DFT results

a free-standing (010) film of 6 cation layers cut from monoclinic (P21/c) HfO2, with 1 H2O taken up on each face per 26 Å² cell by LDA on r2SCAN+rVV10 geometries (remark: not checked against measurements; sensitive to the arrangement of H) => vacuum-level difference ΔE_vac between the two sides (absolute value) 0.29 eV
a free-standing (010) film of 6 cation layers cut from monoclinic (P21/c) Hf0.5Zr0.5O2, Hf and Zr in alternate planes, with 2 HCl taken up on each face per 27 Å² cell by LDA on r2SCAN+rVV10 geometries (remark: not checked against measurements; sensitive to the arrangement of H) => vacuum-level difference ΔE_vac between the two sides (absolute value) 0.02 eV
unsupported 6-cation-layer (100) slab cleaved from ferroelectric o-ZrO₂ (Pca21), polar c axis, coverage of 3 H₂O per 26 Å² on each face by HSE06 on r2SCAN+rVV10 geometries (remark: not checked against measurements; some molecules are loosely bound and turn easily; sensitive to the arrangement of H) => vacuum-level difference ΔE_vac between the two sides (absolute value) 0.04 eV, IP − IP_bare (each from the bulk valence band edge and averaged over both faces) -1.21 eV
unsupported 6-cation-layer slab model of the brookite TiO₂ (100) surface, top and bottom surfaces each with 3 HF added per 28 Å², Miller indices of the 9.2 × 5.4 × 5.1 Å cell by r2SCAN on r2SCAN+rVV10 geometries (remark: not checked against measurements; some molecules are loosely bound and turn easily; sensitive to the arrangement of H) => vacuum-level difference ΔE_vac between the two sides (absolute value) 0.01 eV